Compound  Space group  Case  Functional  Remark  Result
copper gallium sulfide  P3m1  -  DFT (PBE)  doubtful: the average over energy may be far from the value at the Fermi level itself, and can even change the other way  density of states within about 0.2 eV of the Fermi level 0.131 states/eV per atom
Al1 Co1 Ni1  Cm  (001)-plane biaxial strain: +2%, cell clamped out of plane  DFT-LDA  -  density of states within about 0.2 eV of the Fermi level 1.038 states/eV per atom; spin polarisation near the Fermi level -29.34 %; largest spin moment on one atom 0.540 μB